Simulation summary

Formula; Space group; Case; Functional; Result; experimental value
ScTeI7; P3m1; -; r²SCAN+rVV10; "crystal density 3.94 g/cm3; energy relative to competing phases 139 meV/atom; cohesive energy 2.45 eV atom⁻¹"; -
KBe2TaO5; R3m; -; r²SCAN; "crystal density 5.64 g/cm3; energy relative to competing phases 120 meV/atom; cohesive energy 6.23 eV atom⁻¹"; -
BaBiCuF7; P1; -; r²SCAN; "crystal density 6.21 g/cm3; energy relative to competing phases 19 meV/atom; cohesive energy 4.30 eV atom⁻¹"; -
W7Mo; R-3m; -; r²SCAN; "crystal density 18.08 g/cm3; energy relative to competing phases -1 meV/atom; cohesive energy 7.68 eV atom⁻¹; density of states at the Fermi energy 0.37 per eV per atom"; -
B2S3; P1; -; r²SCAN; "crystal density 0.82 g/cm3; energy relative to competing phases 28 meV/atom; cohesive energy 4.72 eV atom⁻¹"; "B2S3 (monoclinic, P21/c): density 1.93 g/cm³; B2S3 (phase not stated): cohesive energy 4.4 eV per atom (heats of formation)"
TaNiGa; Cmcm; treated as non-magnetic; r²SCAN; "crystal density 12.46 g/cm3; cohesive energy 5.53 eV atom⁻¹; density of states at the Fermi energy 0.754 per eV per atom"; -
TiSeF8; P-1; -; r²SCAN+rVV10; "crystal density 2.90 g/cm3; energy relative to competing phases 2 meV/atom; cohesive energy 4.21 eV atom⁻¹"; -
CrWF7; P-1; -; r²SCAN+U+rVV10; "crystal density 5.28 g/cm3; energy relative to competing phases 25 meV/atom"; -
YNiO(PO4); P-1; -; r²SCAN+U+rVV10; crystal density 4.55 g/cm3; -
Ca3Mg2As2S2; P-3m1; -; r²SCAN; "crystal density 3.03 g/cm3; energy relative to competing phases 26 meV/atom; cohesive energy 4.07 eV atom⁻¹"; -
VMn3; Immm; -; r²SCAN; "crystal density 6.30 g/cm3; energy relative to competing phases 20 meV/atom; cohesive energy 3.69 eV atom⁻¹; density of states at the Fermi energy 0.65 per eV per atom"; -
Fe4VSe5; C222_1; -; r²SCAN+rVV10; "crystal density 6.28 g/cm3; energy relative to competing phases 105 meV/atom; cohesive energy 4.24 eV atom⁻¹"; -
Ba2Mg3O5; Immm; -; r²SCAN; "crystal density 5.09 g/cm3; energy relative to competing phases 149 meV/atom; cohesive energy 5.08 eV atom⁻¹"; -
Ni3Pt; P6_3/mmc; -; r²SCAN; "crystal density 12.90 g/cm3; energy relative to competing phases 33 meV/atom; cohesive energy 4.97 eV atom⁻¹; density of states at the Fermi energy 0.91 per eV per atom"; -
NaBaAlWO6; P1; -; r²SCAN; "crystal density 5.71 g/cm3; energy relative to competing phases 62 meV/atom; cohesive energy 5.96 eV atom⁻¹"; -
AgSbTe3; C2/m; -; r²SCAN+rVV10; "crystal density 6.92 g/cm3; energy relative to competing phases 12 meV/atom; cohesive energy 2.77 eV atom⁻¹; density of states at the Fermi energy 0.37 per eV per atom"; -
Li2O; P-62m; -; r²SCAN; "crystal density 2.21 g/cm3; energy relative to competing phases 115 meV/atom; cohesive energy 3.87 eV atom⁻¹"; "Li2O (CaF2 type, Fm-3m): density 2.013 g/cm³; Li2O (Fm-3m): cohesive energy 4.16 eV per atom"
YCuNiS4; Fmmm; -; r²SCAN+rVV10; "crystal density 4.35 g/cm3; energy relative to competing phases 257 meV/atom; cohesive energy 4.55 eV atom⁻¹; density of states at the Fermi energy 0.50 per eV per atom"; -
LiCrB2O5(OH); Cc; -; r²SCAN+U; "crystal density 3.52 g/cm3; energy relative to competing phases 92 meV/atom"; -
NiCu2GeP4; P1; -; r²SCAN+rVV10; "crystal density 5.13 g/cm3; energy relative to competing phases 53 meV/atom; cohesive energy 4.12 eV atom⁻¹; density of states at the Fermi energy 0.20 per eV per atom"; -
V3PtC2; P6_3/mmc; -; r²SCAN; "crystal density 9.48 g/cm3; energy relative to competing phases 44 meV/atom; cohesive energy 6.43 eV atom⁻¹; density of states at the Fermi energy 0.69 per eV per atom"; -
alpha-Mn3O4; -; -; r²SCAN+U; "crystal density 4.80 g/cm3; energy relative to competing phases -57 meV/atom"; density 4.86 g/cm³ (given as specific gravity)
Cs8CrO5(N3)3F; C2; -; r²SCAN; "crystal density 3.68 g/cm3; energy relative to competing phases 20 meV/atom; cohesive energy 3.89 eV atom⁻¹"; -
BaAu2S2; I4_1/amd; -; r²SCAN; "crystal density 7.30 g/cm3; cohesive energy 4.06 eV atom⁻¹"; -
AlS; P6_3/mmc; -; r²SCAN; "crystal density 2.16 g/cm3; cohesive energy 4.29 eV atom⁻¹"; -
SrCd2O3; P-3m1; -; r²SCAN; "crystal density 7.02 g/cm3; energy relative to competing phases 27 meV/atom; cohesive energy 3.88 eV atom⁻¹"; -
Li2Zr2TaN5; C2/m; -; r²SCAN; "crystal density 6.58 g/cm3; cohesive energy 6.14 eV atom⁻¹"; -
WMoN4; P-6m2; -; r²SCAN; "crystal density 9.81 g/cm3; cohesive energy 5.84 eV atom⁻¹"; -
ScFe; R-3m; -; r²SCAN; "crystal density 4.93 g/cm3; energy relative to competing phases 31 meV/atom; cohesive energy 4.44 eV atom⁻¹; density of states at the Fermi energy 0.82 per eV per atom"; -
NiSnTe3; P2_1/m; -; r²SCAN+rVV10; "crystal density 6.95 g/cm3; energy relative to competing phases 41 meV/atom; cohesive energy 3.40 eV atom⁻¹; density of states at the Fermi energy 0.36 per eV per atom"; -
IrV2O5; C2/c; -; r²SCAN+U; "crystal density 7.60 g/cm3; energy relative to competing phases 110 meV/atom; density of states at the Fermi energy 0.16 per eV per atom"; -
SrLaYHfO6; P21; -; r²SCAN; "crystal density 6.77 g/cm3; energy relative to competing phases 7 meV/atom; cohesive energy 7.03 eV atom⁻¹"; -